Computed values

Ga2Al2GeO8 [C2/m], +1% axial strain in the [001] direction by DFT (PBEsol) => calculated band gap 2.98 eV
PbSi3C4 [Amm2] by GLLB-SC => calculated band gap 1.46 eV
GaAlN2 [P3m1] by PBE+D3(BJ) => calculated band gap 2.79 eV
Pb2ZrTiO6 [P4mm] by hybrid DFT (HSE06) => calculated band gap 2.88 eV
paraelectric LiNbO3 [R-3c], at p = 5 GPa by rev-vdW-DF2 => calculated band gap 2.59 eV; vs measured: LiNbO3 (ferroelectric, R3c) at ambient pressure: optical gap = 3.78 eV (direct, optical absorption)
HgCd7S6Te2 [P3m1], -1% biaxial strain in the (0001) plane by DFT (r2SCAN) => calculated band gap 0.00 eV
InGaAl2O6 [Cm], biaxial ε∥ = +1.5%, (010) plane by PBE0@PBE => calculated band gap 5.05 eV
Nb2AsP [Imm2], +1.5% axial strain in the [001] direction by RPBE => calculated band gap 0.00 eV
AgCuAl [C2/m], biaxial ε∥ = +3%, (001) plane by r2SCAN+rVV10 => calculated band gap 0.00 eV
Li2VTaO6 [R3] by DFT (PBEsol) => calculated band gap 2.80 eV
Cs3Rb2Cl5 [P4/mmm] by HSE06@PBE => calculated band gap 6.19 eV
Na2HCl [R-3m], biaxial ε∥ = +3%, (0001) plane by revTPSS => calculated band gap 4.39 eV